DFT results

magnesium monoxide, Re substitutional on Mg, charge +3, spin 1, about D4h symmetry, nucleus: O with 1 Re at 1.95 Å and 5 Mg at 2.18 to 2.34 Å, 1.95 Å from the atom with the most spin, mean of 4 alike | PBEsol on HSE06 geometries | a_iso(¹⁷O) -0.46 MHz | ¹⁷O anisotropic HFCC A_aniso (A∥ = A_iso + 2A_aniso) -6.48 MHz | oxygen-17 quadrupole coupling constant (QCC) 2.36 MHz | atomic spin population (Voronoi partitioning) 0.078 electrons
tetragonal SrTiO3 (space group I4/mcm), vanadium (V, which isn't a vacancy) on Ti's site, charge -1, spin 1, about C1 symmetry, nucleus: O with 1 Ti at 1.84 Å, 1 V at 2.03 Å and 2 Sr at 2.67 to 2.69 Å, 2.03 Å from the atom with the most spin | r²SCAN on HSE06 geometries (remark: some of the distortion may be the host's own; in a test radical the isotropic part was over 25% off the all-electron value) | a_iso(¹⁷O) 1.77 MHz | ¹⁷O anisotropic HFCC A_aniso (A∥ = A_iso + 2A_aniso) 0.22 MHz
HfO2 (space group Pca21), Si on Hf's site next to a vacancy of O, charge -1, spin 1/2, on the O site with 3 Hf at a mean 2.10 Å, about C1 symmetry, nucleus: O with 3 Hf at 2.05 to 2.11 Å, 3.01 Å from the atom with the most spin | r²SCAN on HSE06 geometries (remark: the electron may be partly the host's own; in a test radical the isotropic part was over 25% off the all-electron value) | a_iso(¹⁷O) -12.3 MHz | ¹⁷O anisotropic HFCC A_aniso (A∥ = A_iso + 2A_aniso) -1.65 MHz
ordered Hf0.5Zr0.5O2 (space group Pc), pair made of a H interstitial and a Ti substitutional on Hf, polar orthorhombic phase, Hf and Zr in alternate (001) planes, charge -3, spin 1, about C1 symmetry, nucleus: O with 1 Hf at 2.00 Å, 1 Zr at 2.08 Å and 1 Ti at 2.22 Å, 2.22 Å from the atom with the most spin | DD-PBE0 on HSE06 geometries | a_iso(¹⁷O) 1.38 MHz | ¹⁷O anisotropic HFCC A_aniso (A∥ = A_iso + 2A_aniso) -0.67 MHz | oxygen-17 quadrupole coupling constant (QCC) 1.20 MHz | atomic spin population (Voronoi partitioning) 0.035 electrons